Computed values

glassy Ga₂O₃, Ga atom (neighbours O at 1.83, 1.85, 1.86, 1.93 and 2.31 Å; nearest metal Ga at 2.94 Å; 1.93 Å from the defect) at an O vacancy (charge +2; the missing O was bonded to 3 Ga; nearest metals Ga at 1.9 Å, Ga at 2.2 Å, Ga at 2.9 Å, Ga at 3.0 Å and Ga at 3.2 Å) / HSE06 ΔSCF on r2SCAN geometries (remark: not checked against measurements; a learned potential made the glass; includes a lasting rearrangement of the glass; without the cell's charged background, about 0.2 eV higher per unit of positive charge) / ΔE_B(Ga 2p) with respect to the pristine-film Ga average 0.47 eV
first Si-O hydrolysis transition state (SiO₂ cluster model SiF₃-OSi(OH)₃, aqueous), no further explicit waters, etchant at 1 mol/L, associative path; at this point: Si-O forms / ωB97M-V/SMD//B3LYP-D4 / Si(central)–O(leaving) Wiberg index 0.74 / partial charge on the central Si from IAO population analysis 2.09 e / IAO charge q(O) of the leaving atom -1.02 e / bond order (Wiberg) of the nascent Si–O bond 0.23
the gas-phase ion-pair formation e⁻ + BPhCl2 → BCl2⁺ + Ph⁻ + e⁻ / ωB97M-V//ωB97X-D3(BJ) (remark: not checked against measurements) / thermochemical reaction threshold ΔE(0 K) 11.27 eV
InP (F-43m), recoiling P atom, bonded to 4 In, 144-atom cell at 0 K, kicked about 3° off [111], 68° from pointing at a bonded neighbour, on a line that passes 2.2 Å from the In atom 4.4 Å ahead, one trajectory after a recoil of 9.09 eV / r2SCAN molecular dynamics / PKA displacement at t = 437.81 fs 2.86 angstrom
a-In-Zn-O (cation ratio In:Zn = 2:1), O atom (bonded to 1 In and 2 Zn; 3.71 Å from the defect) at interstitial H (charge -1; as a hydroxyl; nearest metals Zn at 2.4 Å, In at 2.8 Å, In at 2.9 Å, In at 3.0 Å and In at 3.1 Å) / HSE06 on r2SCAN geometries (remark: such values missed their lab check; a learned potential made the glass; metals trap two of the electrons, and in HSE06 such forms are almost never as stable as charge +1; the sign means little, as η is near 1) / ¹⁷O quadrupole coupling C_Q (eQV_zz/h) 1.94 MHz
RuSi (Pm3̄m), solute Au atoms, rich limits from the elemental reference phases or the onset of spontaneous vacancy formation, neglecting secondary compound phases / RPBE on r2SCAN geometries (remark: the same calculation in r2SCAN missed its lab check; may not be converged with the cell's size; this route is in doubt) / Q (V_Ru mechanism, equilibrium, Ru-rich, from the most stable site) 4.80 eV / Ru-rich equilibrium activation enthalpy of diffusion via V_Si, with its most stable site as the zero of energy 2.00 eV / Si-rich equilibrium activation enthalpy of diffusion via V_Ru, with its most stable site as the zero of energy 3.73 eV / Q (V_Si mechanism, equilibrium, Si-rich, from the most stable site) 2.81 eV
organosilicate glass (SiCOH) with one methyl group to each Si (modelled as Si22C22O33H66), one Cl2 molecule / transition-state theory on rev-vdW-DF2 on r2SCAN+rVV10 geometries (remark: not checked against measurements; the glass is a bond-switching model; for the intact gas, which may also react with the glass; uncertain by an order of magnitude or more; a real film may be far more permeable; in some cells what the saddle joins is unconfirmed, or the barrier is only a lower bound for its path, or a lower path may be missing, or one of the path's saddles is unconfirmed, so the barrier may be too low, or the top is approximate, as no saddle converged) / median log10 gas permeability over 5 cells (mol·m⁻¹·s⁻¹·Pa⁻¹, dilute limit, 25 °C) -25.0 / median log10 gas permeability over 5 cells (mol·m⁻¹·s⁻¹·Pa⁻¹, dilute limit, 200 °C) -21.5 / median log10 gas permeability over 5 cells (mol·m⁻¹·s⁻¹·Pa⁻¹, dilute limit, 400 °C) -19.7
otherwise uncovered (101̄0) surface of GaN, reaction N2H4(g) + CH3* → N2H3* + CH4(g) (exchange with a surface group; the molecule's H atom bonds to the surface group's C atom, and the rest of the molecule stays on the surface) at a surface Ga atom, neighbouring N atom carrying H, lateral cell area 1.32 nm² / transition-state theory on RPBE//r2SCAN+rVV10 (remark: not checked against measurements) / log₁₀ of the rate of crossing the barrier from the gas, per free site, in s⁻¹, at p = 1 Torr and T = 700 °C -1.8 / log₁₀ of the rate of crossing the barrier from the gas, per free site, in s⁻¹, at p = 1 Torr and T = 900 °C -1.1 / log₁₀ of the rate of crossing the barrier from the gas, per free site, in s⁻¹, at p = 1 Torr and T = 1100 °C -0.7 / log10(k/s⁻¹) from the adsorbed state at 700 °C 4.5 / log10(k/s⁻¹) from the adsorbed state at 900 °C 6.1 / log10(k/s⁻¹) from the adsorbed state at 1100 °C 7.2
polar o-HfO₂ with 6.25% of the cations replaced by Sc and 1.56% of the O sites left vacant as compensation, film orientation (111), biaxial strain -1%, one Hf₃₀Sc₂O₆₃ SQS, switching path: uniform, via tetragonal / r2SCAN+rVV10 / volume per cation site (TS) 32.81 Å3 / calculated electronic band gap (at the transition state) 4.47 eV
(100) crystal plane of beta-phase ZrF₄, as a surface, ligand transfer F* + SiCl(CH3)3 → Cl* + SiF(CH3)3, which hands Cl to a top Zr atom (originally bonded to 6 F), lateral cell area of 1.54 nm² / RPBE//r2SCAN+rVV10 (remark: not checked against measurements) / E(most strongly bound state found) − E(separated reactants) 0.08 eV / ΔE_rxn from the most strongly bound state found to the separated products -0.03 eV
reaction cyclo[C(CH3)(NCH3)N(CH3)SiH2]* → SiH2C(CH3)(NCH3)2* on Ni/Si-terminated NiSi(010) (axes b < a < c) / rev-vdW-DF2 (remark: not checked against measurements; a bond is so stretched that an adsorbate may be little more than its pieces) / reaction energy for separately adsorbed reactants and products -0.73 eV
C-type Dy₂O₃, point defect Al(Dy), Wyckoff 8a site with 6 O neighbours, mean distance 2.28 Å, under the most favourable growth conditions, Δμ_Al = -6.92 eV and Δμ_Dy = -7.83 eV relative to the elemental phases / r2SCAN with HSE06 band edges (remark: the guest's 4f shell is frozen; not checked against measurements) / formation energy in the 0 charge state with the Fermi level at the valence band maximum 2.12 eV / formation energy with the Fermi level at midgap 2.12 eV
WSe₂ (2H polytype, P63/mmc) containing 6.7×10²⁰ Zr atoms per cm³ on 4.17% of its W lattice sites, layered bulk, neutral dopants in a periodic supercell, undoped r2SCAN+rVV10 lattice parameters, without SOC / r2SCAN on r2SCAN+rVV10 geometries (remark: the same calculation in HSE06 missed its lab check) / calculated E_g(doped) − E_g(undoped), taken between host-like band edges -0.082 eV
Cl_O-doped Zn₂SnO₄ (P₄₁₂₂) at 6.25% site fraction, 3.1×10²¹ Cl/cm³, periodic array of neutral dopants, site beside 3 Zn and 1 Sn, at the undoped r2SCAN lattice, no spin-orbit coupling / TASK on r2SCAN geometries (remark: not checked against measurements) / calculated host bandgap before doping 2.893 eV
SiF₃(PH₂) + H₂O → SiF₃(OH) + PH₃ (in water), 1 M undissociated species in pure water, implicit solvent only / ωB97M-V/C-PCM//B3LYP-D4 (remark: checked against only a few measurements) / Gibbs free energy of reaction at 25 °C -97.1 kJ/mol
PdSi (Pnma), free-standing 0.61 nm thick (001) film, 8 atomic layers, both faces Si-terminated and cut 0.73 Å above the next Pd layer, 300 K, current along [010] / PBEsol on rescaled r2SCAN geometries (remark: not checked against measurements) / width-normalised Sharvin conductance G_Sh/W 5.75 G₀/nm / ballistic conductance per unit cross-sectional area 0.731 ×10¹⁵ S/m² / ballistic conductance per area normalized to the bulk value 1.46 / ratio of electrical conductivity to that of the bulk for a common constant relaxation time 1.29
amorphous In-Zn oxide (In:Zn = 1:5), In atom (bonded to 6 O; to 5 O without the defect; 2.63 Å from the defect) at interstitial H (charge -1; as a hydroxyl; nearest metals Zn at 2.3 Å, Zn at 2.3 Å, Zn at 2.6 Å, In at 2.6 Å and In at 2.6 Å) / LAK on r2SCAN geometries (remark: such values missed their lab check, which had only other elements; a learned potential made the glass; metals trap two of the electrons, and in HSE06 such forms are almost never as stable as charge +1) / ¹¹⁵In C_Q 119 MHz
C on O's site with added H near the interface of amorphous SiO2 on β-Ga2O3(-201), β-Ga₂O₃, d = 3.2 Å from interface 1 / HSE06 (remark: one site in one model; this method missed its lab check) / C1̄3 isotropic hyperfine constant (A_iso) on the maximum-spin atom, charge state +4 62.8 MHz
CoSi (P213), free-standing 1.1 nm thick (100) film, 20 atomic layers, both faces Co/Si-terminated and cut 0.87 Å above the next Co/Si layer, with 5.2 N atoms/nm² adsorbed in an ordered layer on the top face / r2SCAN (remark: magnetic here, unlike the bulk, perhaps spuriously; the adsorbed layer is unstable against desorbing as molecules) / adsorbate height h_N measured from the film's topmost atom 0.91 angstrom / smallest N adatom–Si nearest-neighbour separation 1.74 angstrom / smallest N adatom–Co nearest-neighbour separation 1.91 angstrom
reaction Al(C2H5)2(acac)* → Al(C2H5)(acac)* + C2H5* on Al-terminated NiAl(100), acac: acetylacetonate / rev-vdW-DF2 (remark: this method puts whole depositions too far uphill) / reaction energy for separately adsorbed reactants and products -0.74 eV
SiO2 on the polar faces of GaN, O atom (bonded to 1 Si at 1.60 Å and 1 Ga at 1.82 Å with an angle of 126°; 2.5 Å from the defect's centre; 0.9 Å into the amorphous SiO2 from the interface at the Ga face (0001) of GaN) at a Ga dangling bond (backed by three N) with added OH (charge 0; 0.4 Å into the amorphous SiO2 from the interface at the Ga face (0001) of GaN) in a stack / PBEsol ΔSCF on HSE06 geometries (remark: atoms' shifts narrowly missed their lab check; one small model of the interface) / ΔE_B(O 1s) referenced to the average line position inside the a-SiO₂ layer without the defect -1.25 eV / O 1s initial-state shift with respect to the average binding energy in the interior of the amorphous SiO₂ without the defect -0.28 eV / O 1s final-state shift, referenced to the mean peak position in the interior of the pristine amorphous SiO₂ -0.97 eV
C (Fd3̄m), (Al(C)–B(C)) defect complex, charge -1, spin 1/2, about C3v symmetry, nucleus: C with 3 C at 1.50 to 1.51 Å and 1 Al at 1.78 Å, 2.98 Å from the atom with the most spin, mean of 3 alike / HSE06 / ¹³C hyperfine A-tensor eigenvalue closest to zero 6.63 MHz / ¹³C hyperfine principal value A_2 (intermediate in magnitude) 6.64 MHz / largest-magnitude principal component of the carbon-13 HFC tensor 15.9 MHz / core-polarization contribution to the ¹³C isotropic hyperfine coupling constant -2.66 MHz
amorphous In-Ga-Zn-O (In:Ga:Zn = 5:1:6), O atom (bonded to 2 In and 1 Zn at 1.92 to 2.07 Å), defect-free quenched configuration #5 / r2SCAN (remark: such values missed their lab check; a learned potential made the glass) / ¹⁷O quadrupole coupling C_Q (eQV_zz/h) 3.74 MHz / asymmetry parameter η of the electric field gradient tensor 0.10
a Si vacancy near the interface of HfO2/SiO2 on Si(110), 6.5 Å into the Si from interface 4, the lower (110) face of Si against SiO2, at a site bonded to 4 Si / r2SCAN (remark: one site in one model; one charge is only metastable; a nearby site is lower; a lower state of another sort isn't counted; the same calculation in HSE06 missed its lab check) / ε(+2/+1) − E_VBM, Si -0.31 eV / ε(+1/0) − E_VBM, Si -0.06 eV
SiH2(NEt2)2 adsorbed on chlorinated rutile TiO2(110), with 2.6 terminal Cl and 2.6 bridging Cl per nm², associative (non-dissociative) adsorption at 0.44 nm⁻² / r2SCAN+rVV10 (remark: not checked against measurements; the gap nearly closes, so it's sensitive to the cell and method; depends on the slab's thickness; at best metastable, as a reacted form is lower in r2SCAN+rVV10) / adsorption energy, defined as E(adsorbate/surface) − E(surface) − E(free adsorbate) -1.23 eV
reaction Zr(CH3)2Cp2(g) + 2 SiH3CH3(g) → ZrSi2(s) + CpH(g) + 9/2 C2H4(g) + 2 H2(g) / RPBE//rev-vdW-DF2 (remark: this method missed its lab check, putting depositions too far uphill) / ΔE_rxn (electronic) 2.27 eV / reaction free energy at 200 °C with each gas at 1 bar -0.70 eV / reaction free energy at 300 °C with each gas at 1 bar -1.30 eV / reaction free energy at 400 °C with each gas at 1 bar -1.89 eV
near-interfacial V_Si center in a SiO₂-on-Si(111) stack, 0.7 Å deep in the Si from interface 2, site with 1 O and 3 Si bonds / HSE06 (remark: one site in one model; one charge is only metastable; not converged with the cell's size; this method missed its lab check) / ε(+1/0) − E_VBM, Si -0.06 eV / (+1/0) charge transition level below the CBM of Si 1.19 eV / Fermi level above the amorphous SiO₂ VBM at which charge states +1 and 0 have equal formation energy 3.59 eV / (+1/0) charge transition level below the CBM of amorphous SiO₂ 3.89 eV
a single W adatom on Ru(0001) with a quarter monolayer of N / RPBE (remark: not checked against measurements; the added element's arrangement is assumed) / surface migration energy by the hopping mechanism, easiest direction 0.735 eV
amorphous In-Ga-Zn oxide (In:Ga:Zn = 3:2:1), O atom (bonded to 3 Ga at 1.84 to 2.00 Å), defect-free, quenched sample 3 / HSE06 on r2SCAN geometries (remark: such values missed their lab check; a learned potential made the glass) / ¹⁷O quadrupole coupling C_Q (eQV_zz/h) 5.67 MHz
ZB GaAs, (Ga(As)–Mg(Ga)) defect complex, ground-state structure at each charge state q / HSE06 / (0/1-) defect level above the top of the valence band 0.29 eV / dε(0/-1)/dP, referenced to the VBM -10 meV/GPa / pressure coefficient of the depth of the (0/-1) charge transition level below the conduction band edge 127 meV/GPa
adsorbate-free CoSi₂(111) cut to expose an intact Si-Co-Si sandwich layer, O atom (in O3Ru; bonded to Ru, and to Si of the surface; O-Ru 2.10 Å, O-surface Si 1.58 Å) of reacted RuO4 (split into O3Ru (on Co and Si) and O (on Co and Si)), surface coverage 0.91 nm⁻² / r2SCAN+rVV10 (remark: other products may be lower) / perpendicular height above the outermost heavy atom of the adsorbate-free substrate 2.1 angstrom
Ce_Zn-doped Zn₂SnO₄ (P₄₁₂₂) at 12.5% site fraction, 3.1×10²¹ Ce/cm³, neutral dopant in a periodic supercell, site coordinated by 4 O, undoped r2SCAN lattice parameters, without SOC / HSE06 on r2SCAN geometries (remark: this method missed its lab check) / Drude effective mass in the c direction of the dopant-free host with the same number of electrons in rigid bands 0.556 m₀ / Drude effective mass transverse to the c axis of the dopant-free host with the same number of electrons in rigid bands 0.573 m₀